First-principles data

- AlI₂ on the Al-terminated (110) surface of Al₃Ti: r²SCAN+rVV10//rev-vdW-DF2 (remark: the same calculation in rev-vdW-DF2 missed its lab check) formation energy (against Al(s), HI(g) and H2(g)) -3.72 eV
- fluorine interstitial (F_i) in amorphous InGaZnO₄, fluoride site at q = -1, bond lengths F–Ga 1.99 Å and F–Zn 2.32 Å, EF at the CBM, referenced to ½F₂: DFT-HSE06 (remark: a learned potential made the glass; not checked against measurements; one site in one model) formation energy (charge -1) -3.24 eV
- nitrogen-on-oxygen substitutional defect in amorphous indium-gallium-zinc oxide (In:Ga:Zn molar ratio of 5:1:6), O position with first-shell Zn at 1.90, 1.93 Å and In at 2.09 Å in the undefected host, EF at the CB minimum, (1/2)N₂ and (1/2)O₂ as energy references: DD-PBE0 (remark: a learned potential made the glass; not checked against measurements, and a related check on crystals missed; a single hole may be bound too weakly; one site in one model) formation energy (charge 0) 4.58 eV
- CH2CHCH2 adsorbed on Ir(211) precovered with 3.7 O per nm², 1.09 nm² cell: RPBE//rev-vdW-DF2 (remark: the same calculation in rev-vdW-DF2 missed its lab check on clean surfaces) formation energy (against CH4(g) and H2(g)) 3.08 eV, change in adsorption energy from the clean surface (positive if weaker) 1.21 eV
- CH3C(N)NC(CH2)CHO adsorbed on Cu(111): r²SCAN+rVV10//rev-vdW-DF2 (remark: the same calculation in rev-vdW-DF2 missed its lab check) formation energy (against CH4(g), H2O(g), NH3(g) and H2(g)) 7.96 eV
- adsorbed AlH₃F on Ru(0001): rev-vdW-DF2 (remark: this method missed its lab check) formation energy (against Al(s), HF(g) and H2(g)) -4.57 eV
- Rh(CH₃C(CH₂)CH₃)F₅(ads) on RhAl(110) (Al/Rh termination): RPBE//rev-vdW-DF2 (remark: the same calculation in rev-vdW-DF2 missed its lab check; some starts fell apart, so it may be short-lived) formation energy (against Rh(s), CH4(g), HF(g) and H2(g)) 4.75 eV
- SiF₃ on the Si-terminated (110) surface of Mo₃Si: rev-vdW-DF2 (remark: this method missed its lab check) formation energy (against HF(g), SiH4(g) and H2(g)) -4.60 eV
- MoO(acac) adsorbed on Mo(110), acac: acetylacetonate: optB88-vdW//rev-vdW-DF2 (remark: the same calculation in rev-vdW-DF2 missed its lab check) formation energy (against Mo(s), CH4(g), H2O(g) and H2(g)) 1.17 eV
- F_O defect in amorphous In₂O₃, averaged over sites, EF = CBM, ½F₂ and ½O₂ references: HISS (remark: a learned potential made the glass; not checked against measurements; some sites trap no further electrons) formation energy (charge +1) -1.21 eV
- adsorbed Rh(CH₃)(PF₃)₂ on Rh(111): rev-vdW-DF2 (remark: this method missed its lab check) formation energy (against Rh(s), CH4(g), HF(g), PH3(g) and H2(g)) -4.36 eV
- self-trapped holes (a peroxide at charge +2) in amorphous In-Ga-Zn oxide (In:Ga:Zn = 2:1:3), on atoms within a few Å of an O site at the top of the valence band, originally bonded to Zn at 1.93 Å, In at 2.04 Å, In at 2.07 Å, Fermi level at the conduction band minimum, against the perfect film: DFT-HSE06 (remark: a learned potential made the glass; not checked against measurements, and a related check on crystals missed; one site in one model) formation energy (charge +2) 2.94 eV
- CH₃CH₂CH₂CH₂ on the Si-terminated (101̄2) surface of NbSi₂: RPBE//rev-vdW-DF2 (remark: the same calculation in rev-vdW-DF2 missed its lab check) formation energy (against CH4(g) and H2(g)) 2.81 eV
- SiF₂I adsorbed on Ni-terminated δ-Ni₂Si(100) (axes b < a < c): RPBE//rev-vdW-DF2 (remark: the same calculation in rev-vdW-DF2 missed its lab check; a bond is so stretched that an adsorbate may be little more than its pieces) formation energy (against HF(g), SiH4(g), HI(g) and H2(g)) -4.00 eV
- CHCHCC* on Al/Co-terminated CoAl(110): rev-vdW-DF2 (remark: this method missed its lab check) formation energy (against CH4(g) and H2(g)) 4.84 eV
- substitutional N on the O site in amorphous In-Ga-O (In:Ga = 3:1), O position with first-shell Ga at 1.84, 1.88 Å and In at 2.18 Å in the undefected host, EF at the CB minimum, (1/2)N₂ and (1/2)O₂ as energy references: HISS (remark: a learned potential made the glass; not checked against measurements, and a related check on crystals missed; a single hole may be bound too weakly; one site in one model) formation energy (charge 0) 4.83 eV
- O_i defect in amorphous In-Ga oxide, cation ratio In:Ga = 2:1, at a site where it rests at charge 0 as a peroxide ion, with O bonded to In at 2.18 Å, In at 2.23 Å, In at 2.26 Å, and O bonded to In at 2.17 Å, In at 2.43 Å, In at 2.56 Å, Fermi level at the conduction band minimum, against ½O2: HISS (remark: a learned potential made the glass; not checked against measurements, and a related check on crystals missed; one site in one model) formation energy (charge 0) 1.10 eV, formation energy (charge -2) -1.50 eV
- substitutional F on the O site in amorphous In-Ga-O (In:Ga = 1:1), at an O site originally bonded to Ga at 1.82 Å, In at 2.03 Å, Ga at 2.11 Å, Fermi level at the conduction band minimum, against ½F2 and ½O2: HISS (remark: a learned potential made the glass; not checked against measurements; one site in one model) formation energy (charge +1) -0.53 eV
- adsorbed C2 on the Si-terminated (011) surface of MnP-type RhSi (axis convention b < a < c): r²SCAN+rVV10//rev-vdW-DF2 (remark: the same calculation in rev-vdW-DF2 missed its lab check) formation energy (against CH4(g) and H2(g)) 4.77 eV
- O vacancy near the interface of SiO₂ on the polar faces of GaN, 1.4 Å into amorphous SiO₂ from interface 2 (N face, (0001̄), of GaN), site bonded to 2 Si, EF at the GaN VBM, relative to O₂ molecules: DFT-HSE06 (remark: one site in one model; includes a wider rearrangement of the stack; not converged with the cell's size; not checked against measurements) formation energy (charge +2) -0.17 eV
- MoH2Cp adsorbed on Si-terminated tetragonal MoSi2(112): RPBE//rev-vdW-DF2 (remark: the same calculation in rev-vdW-DF2 missed its lab check; some starts fell apart, so it may be short-lived) formation energy (against Mo(s), CH4(g) and H2(g)) 5.54 eV
- nitrogen-on-oxygen substitutional defect in amorphous indium-gallium-zinc oxide (In:Ga:Zn molar ratio of 3:2:1), nearest neighbors of the original O atom: Ga (1.89 Å), Zn (1.94 Å), In (2.18 Å), In (2.49 Å), EF = EC, vs. ½N₂ and ½O₂: HSE06 (relaxed in HSE06) (remark: a learned potential made the glass; not checked against measurements, and a related check on crystals missed; one site in one model) formation energy (charge +1) 5.78 eV, formation energy (charge 0) 4.78 eV, formation energy (charge -1) 3.79 eV
- interstitial O in amorphous Ga2O3, at a site where it rests at charge 0 as a peroxide ion, with O bonded to Ga at 1.95 Å, Ga at 2.01 Å, and O bonded to Ga at 2.02 Å, Ga at 2.13 Å, Fermi level at the conduction band minimum, against ½O2: DFT-HSE06 (remark: a learned potential made the glass; not checked against measurements, and a related check on crystals missed; one site in one model) formation energy (charge 0) 1.28 eV, formation energy (charge -2) -1.69 eV
- adsorbed CHCO on W(110): rev-vdW-DF2 (remark: this method missed its lab check) formation energy (against CH4(g), H2O(g) and H2(g)) 0.89 eV
- oxygen vacancy (V_O) close to the interface between amorphous HfO₂ and amorphous Al₂O₃, depth 3.0 Å from interface 2 into amorphous HfO₂, site bonded to 2 Hf, EF at VBM(a-HfO₂), relative to gas-phase O₂ molecules: DFT-HSE06 (remark: one site in one model; not checked against measurements) formation energy (charge +1) 2.48 eV, formation energy (charge 0) 6.71 eV
- CH₃CNCH₃* on Al/Ir-terminated IrAl(110): RPBE//rev-vdW-DF2 (remark: the same calculation in rev-vdW-DF2 missed its lab check) formation energy (against CH4(g), NH3(g) and H2(g)) 3.44 eV
- C2* on Al/Sc-terminated Al₃Sc(111): RPBE//rev-vdW-DF2 (remark: the same calculation in rev-vdW-DF2 missed its lab check; the surface itself rearranges) formation energy (against CH4(g) and H2(g)) 3.94 eV
- +2 charged peroxide defect (self-trapped holes) in amorphous indium gallium zinc oxide (In:Ga:Zn = 1:1:4), on atoms within a few Å of an O site at the top of the valence band, originally bonded to Zn at 1.93 Å, Zn at 1.98 Å, Zn at 2.00 Å, Zn at 2.04 Å, Fermi level at the conduction band minimum, against the perfect film: DFT-HSE06 (remark: a learned potential made the glass; not checked against measurements, and a related check on crystals missed; one site in one model) formation energy (charge +2) 3.54 eV
- O₂ as a molecular interstitial in an amorphous oxide with cation composition In:Zn = 5:1, site next to a void, relaxing at q = 0 to triplet O₂ with no O–metal bonds, Fermi level at the CBM, referenced to gas-phase O₂: HISS (remark: a learned potential made the glass; not checked against measurements, and a related check on crystals missed; without dispersion; one site in one model) formation energy (charge 0) 1.17 eV, formation energy (charge -2) -0.82 eV
- SiH₂I on CsCl-structured RuSi(110), mixed Ru/Si termination: RPBE//rev-vdW-DF2 (remark: the same calculation in rev-vdW-DF2 missed its lab check) formation energy (against SiH4(g), HI(g) and H2(g)) -1.42 eV
- titanium silicon carbide (space group P6₃/mmc), neutral silicon-site vacancy: optB86b-vdW on r²SCAN geometries (remark: not checked against measurements) formation energy (against bulk Si) 2.30 eV
- H_i at the Si₃N₄/GaN interface for both polarities of GaN, 2.5 Å into the amorphous Si3N4 from interface 2, the N face, (000-1), of GaN against Si3N4, bonded to 1 N at charge +1, bonded to 1 Si at charge -1, Fermi level at the VBM of GaN, against H2 molecules: DFT-HSE06 (remark: one site in one model; not checked against measurements) formation energy (charge +1) -3.54 eV